formula & space group & system & functional & remark & result \\
\hline
fluorinated α-Al2O3(0001), with 5.1 terminal F and 5.1 bridging F per nm² & - & recoil ejection of AlF2 from the surface, kick along the outward normal to the group AlF2 as a whole with ligands that it shared with its neighbours, which has 2 Al-O and 2 F-Al bonds to the surface and whose Al lies 1.61 Å below the highest atom, 1.37 nm² cell at 0 K & r2SCAN molecular dynamics & not checked against measurements; the threshold for a recoil of one of its atoms alone could be quite different & energy threshold for recoil-induced ejection (E$_{thr}$) 14.5 eV; ratio of threshold recoil energy to frozen-atom removal energy 1.32 \\
hexagonal lanthanum sesquioxide & P-3m1, no. 164 & interstitial Pt atom (Pt$_\text{i}$), in the lowest form on its migration path & HSE & a rival form or path lies close; not checked against measurements & Ω$_{rel}$ for q = +2 with E$_{F}$ at the valence-band maximum 28.5 Å³; ΔV$_{rel}$ (q = +2, E$_{F}$ = E$_{C}$) 30.2 Å³ \\
aluminium antimonide & F-43m, no. 216 & Sb-core 30° Shockley partial with Sb on the Al site,, Burgers vector 1/6⟨112⟩, line along ⟨110⟩, glide plane (111), core structure: glide set, with its core atoms paired along the line, one defect per 17.5 Å of line & r²SCAN & not checked against measurements & +2/+1 charge-state transition energy in the bulk crystal, away from the dislocation, referenced to the bulk valence band edge 0.28 eV; +1/0 charge-state transition energy in the bulk crystal, away from the dislocation, referenced to the bulk valence band edge 0.71 eV \\
zirconium(IV) carbide & Fm-3m, no. 225 & substitutional Zn impurity at the Zr site (ZnZr), rich limits set by the pure elements or spontaneous vacancies, ignoring other compounds & r²SCAN & not checked against measurements & solution energy of Zn under Zr-rich conditions, relative to bulk Zn 5.61 eV; solution energy of Zn under C-rich conditions, relative to bulk Zn 4.47 eV \\
Ga-Zn-O in the amorphous phase (Ga:Zn at. ratio 5:1) & - & O atom (bonded to 3 Ga and 1 Zn at 1.87 to 2.06 Å), defect-free, quenched sample 5 & r2SCAN with semicore states & such values missed their lab check; a learned potential made the glass & C_Q(¹⁷O) -2.69 MHz \\
Sb_3 on bare wz-ZnO(10-10) & - & lowest flat-lying form & r2SCAN+rVV10 & - & min. d(Sb–Sb), intracluster 2.81 angstrom; minimum distance to surface O atoms 2.07 angstrom; cluster net charge from Bader analysis 0.72 e; cluster net spin magnetic moment from Hirshfeld analysis 0.6 μB; cluster–substrate binding energy excluding the relaxation of the detached cluster (positive = bound) 3.37 eV \\
surface reaction CH$_{3}$C(CH)O_ads → CH$_{3}$CO_ads + CH_ads over Pt(111) & - & - & harmonic transition-state theory on r2SCAN+rVV10//rev-vdW-DF2 & the same calculation in rev-vdW-DF2 missed its lab check on barriers & log10(k$_{f}$/s⁻¹) at 200 °C 5.2; log10(k$_{f}$/s⁻¹) at 300 °C 6.5; log10(k$_{f}$/s⁻¹) at 400 °C 7.4; log10(k$_{rev}$/s⁻¹) at 300 °C, per site at unit coverages -0.6 \\
In-Zn-O in the amorphous phase (In:Zn at. ratio 1:2) & - & In atom (with a share of the trapped electrons; neighbours O at 2.14, 2.15, 2.19 and 2.43 Å; nearest metal Zn at 2.61 Å; 1.64 Å from the defect) at an O vacancy (charge 0; the missing O was bonded to 1 In and 3 Zn; nearest metals Zn at 1.6 Å, In at 1.6 Å, Zn at 2.2 Å, Zn at 2.8 Å and In at 3.3 Å) & LAK on r2SCAN geometries & such values missed their lab check, which had only other elements; a learned potential made the glass; it may ionize in a larger cell & ¹¹⁵In nuclear quadrupole coupling constant (C_Q) -248 MHz; asymmetry η$_{Q}$ of the quadrupole coupling tensor 0.50 \\
rock salt Al0.75Sc0.25N with Si on 4.17% of the cation sites and C on 4.17% of the anion sites & - & stress-free, one quasi-random Al34Sc12Si2C2N46 cell & HSE06 on r2SCAN+rVV10 geometries & this method missed its lab check & calculated electronic band gap (counting any defect levels) 2.7 eV \\
dissociation of [Te(C$_{3}$H$_{2}$O$_{4}$)(OH)$_{5}$]⁻ into [TeO(C$_{3}$H$_{2}$O$_{4}$)(OH)$_{4}$]²⁻ and H⁺ in water & - & ligand, in any protonation state: malonate & ωB97M-V/SMD//B3LYP-D4 with 12 explicit outer waters & this method missed its lab check; the method's mean absolute error on like measurements is 1.6 log units & pKa (25 °C) 6.1; standard molar Gibbs energy of reaction at 25 °C 35.0 kJ/mol \\
the first transition state in the aqueous cleavage of the Hf-N bond of Hf(OH)3-NH2 (a cluster model of the oxidised surface of a nitride of Hf) by H2O2 (keeping its O-O bond) & - & 3 further explicit waters, etchant at 1 mol/L, a path on which the metal first binds the new group; at this point: Hf-O forms & ωB97M-V/SMD//B3LYP-D4 & - & Hf-O Wiberg bond order (forming bond) 0.10 \\
wurtzite gallium mononitride & P6$_{3}$mc, no. 186 & B-As pair (BGa–AsN), net spin 0 μB at charge +2 and 1 μB at charge +1 & HSE & - & (2+/+) double donor level above the valence band 0.50 eV; (2+/+) double donor level below the conduction band 2.71 eV \\
monoclinic zirconium(IV) oxide & P2$_{1}$/c, no. 14 & H-Ta pair (H$_\text{i}$–Ta$_\text{Zr}$), charge -1, C1 symmetry, local vibrational mode: the 2nd highest of 3 & PBEsol at r2SCAN's lattice & - & harmonic vibrational wavenumber 1211 cm-1 \\
wet chemical oxidation of the Si-Si bond in silicon (cluster model Si(SiH$_{3}$)(OH)$_{2}$-SiH$_{3}$) by aqueous ClO⁻ & - & 3 further explicit waters, etchant at 1 mol/L, one-step oxidation & PBE0-D3(BJ)/SMD//B3LYP-D4 & this method missed its lab check & ΔG$_{RC}$ relative to isolated reactants (T = 25 °C) 4.6 kJ/mol; Gibbs energy of the transition state relative to the separated reactants (2 Si-O bonds form, Si-Si breaks and O-Cl breaks, 25 °C) 45.9 kJ/mol; G(product complex) − G(separated reactants) at 25 °C -495.1 kJ/mol \\
ZnTe & F-43m & N on Te's site, charge -1, Td symmetry & HSE06 at r2SCAN's lattice & - & mean bond length d_N–Zn from the defect N to its 4 nearest Zn atoms (64-atom host supercell, 1×1×1 k-mesh) 1.992 angstrom \\
diamond cubic elemental silicon & Fd-3m, no. 227 & Sb-Au pair (SbSi–AuSi), charge 0, spin 1, about C3v symmetry, nucleus: Sb with 3 Si at 2.52 to 2.53 Å and 1 Au at 2.62 Å, part of the defect, 2.62 Å from the atom with the most spin & HSE & the ground state is unsure; rough, as it's sensitive to the k-mesh; the isotropic part lacks core polarization & A(¹²¹Sb) principal value (smallest in magnitude) -87.6 MHz; A(¹²¹Sb) principal value (second largest in magnitude) -87.6 MHz; antimony-121 hyperfine interaction principal value of greatest magnitude -94.8 MHz \\
reaction Co(iPr-amd)2* + H* → Co(iPr-amd)* + HiPr-amd* on Co/Si-terminated CoSi2(110) & - & HiPr-amd: N,N'-diisopropylacetamidine, iPr-amd: N,N'-diisopropylacetamidinate & RPBE//rev-vdW-DF2 & the saddle is only one stage's, and another may be higher; the barrier may be far too high, as the path may not begin at the reactant's lowest pose; DFT didn't follow the whole path & ΔE‡ from the separately adsorbed reactants 0.63 eV \\
bilayer of H-MoSTe (S-Mo-Te from the bottom) in AbA CbC stacking & - & sites lettered from the bottom, anions in capitals & HSE06 on r2SCAN+rVV10 geometries & not checked against measurements; rough, as the gap is nearly or fully closed & zone-center VBM energy with the top-side vacuum level set to zero -3.378 eV; layer-resolved VBM weight (layer 1, numbered bottom to top) 98 %; layer-resolved VBM weight (layer 2, numbered bottom to top) 2 %; conduction band edge at K with respect to the vacuum level above the slab -3.236 eV; layer-projected weight of the conduction band minimum (CBM) on layer 1 from the bottom 0.00 %; layer-projected weight of the conduction band minimum (CBM) on layer 2 from the bottom 100 % \\
gaseous CuCp(N2) & - & name: (cyclopentadienyl)(dinitrogen)copper & G0W0@ωB97X-D3(BJ)//ωB97X-D3(BJ) & not checked against measurements & binding energy of occupied level 1, counted from the highest, with levels of like energy grouped 7.7 eV; binding energy of occupied level 2, counted from the highest, with levels of like energy grouped 9.8 eV; binding energy of occupied level 3, counted from the highest, with levels of like energy grouped 10.1 eV; binding energy of occupied level 4, counted from the highest, with levels of like energy grouped 10.5 eV; binding energy of occupied level 5, counted from the highest, with levels of like energy grouped 12.7 eV; binding energy of occupied level 6, counted from the highest, with levels of like energy grouped 13.0 eV \\
a single S adatom on Ag(111) & - & - & RPBE & the same calculation in r2SCAN+rVV10 missed its lab check on barriers & ΔE$_{hop}$, easy direction 0.188 eV \\
cyclo[CH2CH2CH2CHCH2CH2CHCH] adsorbed on Ir(100) & - & - & optB88-vdW//rev-vdW-DF2 & the same calculation in rev-vdW-DF2 missed its lab check & energy of formation from CH$_{4}$(g) and H$_{2}$(g) 5.29 eV \\
reaction Ni(CH2CHCH2)(Cp)* + H* → Ni(CH2CHCH2)* + CpH* on Si-terminated NiSi2(111) precovered with 5.2 H per nm² & - & 1.15 nm² cell & RPBE//rev-vdW-DF2 & the barrier may be too high, as the path starts above the reactants' lowest state; the barrier may be too low, as DFT didn't follow the whole path; a lower path may have been missed; DFT didn't follow the whole path & ΔE‡ from the separately adsorbed reactants 1.39 eV \\
zinc-blende GaAs & F-43m & N on As's site next to interstitial H, charge 0, spin 1/2, about C3v symmetry, nucleus: H with 1 N at 1.04 Å, part of the defect, 2.19 Å from the atom with the most spin & HSE & - & ¹H isotropic hyperfine coupling constant -28.2 MHz; T(¹H) (A∥ = A$_{iso}$ + 2T) 21.9 MHz; local spin population from Voronoi analysis 0.199 electrons; net s-electron spin within the atom's projector augmented-wave sphere -0.006 electrons; p-orbital spin population in the atom's PAW sphere 0.014 electrons \\
Nb atom at the [1-100]-axis symmetric tilt grain boundary on the (11-21) plane of hcp Ru & - & substituting for Ru 1.9 Å from the boundary plane, one solute atom per 0.84 nm² & r²SCAN & this method missed its lab check & energy change on moving the solute from a substitutional site in bulk Ru to the segregation site -0.22 eV \\
intermediate of the gas-phase ligand exchange NbH3Cp2 + AlH3 → NbH4Cp + AlH2Cp & - & singlet, with both the old and the new bonds & ωB97M-V//ωB97X-D3(BJ) & not checked against measurements & enthalpy minus the summed enthalpies of the isolated reactants, all at 298 K 8.3 kJ/mol \\
ordered Mg$_{0.125}$Zn$_{0.875}$Se & F-43m, no. 216 & interstitial Pd atom (Pd$_\text{i}$), an ordered alloy & HSE & a lower state may be missing; a further charge may be stable; this method missed its lab check & maximum stable charge state, q$_{max}$ 1 e; lowest thermodynamically stable charge state 0.00 e \\
amorphous In-Ga oxide (In:Ga = 1:1) & - & Ga atom (bonded to 4 O; 3.33 Å from the defect) at an O vacancy holding one H (charge -1; as H on metal; the missing O was bonded to 3 In and 1 Ga; nearest metals In at 1.6 Å, Ga at 1.7 Å, In at 2.4 Å, In at 2.4 Å and Ga at 3.6 Å) & HSE06 on r2SCAN geometries & such values missed their lab check; a learned potential made the glass; metals trap two of the electrons, and in HSE06 such forms are almost never as stable as charge +1 & C_Q (e²qQ/h) of ⁷¹Ga 20.0 MHz \\
zinc-blende GaP & F-43m & Cd on Ga's site next to Mg on Ga's site, charge -1, spin 1/2, about Cs symmetry, nucleus: P with 4 Ga at 2.35 to 2.37 Å, 3.75 Å from the atom with the most spin, mean of 2 alike & PBEsol on HSE06 geometries & the isotropic part lacks core polarization; in a test radical the isotropic part was over 25% off the all-electron value & ³¹P Fermi contact hyperfine constant 7.08 MHz; anisotropic part of the ³¹P hyperfine tensor, (A∥ − a$_{iso}$)/2 7.69 MHz \\
2H-MoS$_{2}$ (P63/mmc) substitutionally doped with chlorine to 5.8×10²⁰ cm⁻³ (1.56% of the sulfur sites) & - & bulk layered crystal, periodic array of neutral dopants, at the undoped r2SCAN+rVV10 lattice, a competing form, site symmetry 3m & r2SCAN+rVV10 & not checked against measurements & energy relative to the preferred form with site symmetry m 0.06 eV; ⟨d$_{NN}$⟩ around Cl 2.520 angstrom; off-centre displacement of chlorine 0.13 angstrom; magnetic moment per impurity atom 0.90 μB \\
nitrogen-doped polar orthorhombic Hf$_{0.5}$Zr$_{0.5}$O$_{2}$ (space group Pca2_1), N on 3.12% of anion sites, compensating V_O on 1.56% of O sites & - & (001) film at -2% biaxial strain, one quasi-random Hf16Zr16O61N2 cell, lowest unconstrained path found for polarization reversal in 32 formula units & HSE06 on r2SCAN+rVV10 geometries & - & calculated electronic band gap (at the transition state) 4.5 eV \\
quartz (silicon(IV) oxide) & P3$_{2}$21, no. 154 & Ga-As pair (GaSi–AsSi), charge +1, spin 1/2, about C1 symmetry, nucleus: Si with 4 O at 1.59 to 1.70 Å, 1.7 Å from the atom with the most spin & DD-PBE0 on HSE06 geometries & HSE06, which gave the structure, may spread the hole too far & local spin population from Voronoi analysis -0.011 electrons \\
gaseous V(NCO)4⁻ & - & triplet, anion of: tetrakis(isocyanato)vanadium & ωB97X-D3(BJ) & - & V–N distance (center to ligand) 1.930 angstrom; θ$_{min}$(N–V–N) 109 °; largest N–V–N bond angle 110 ° \\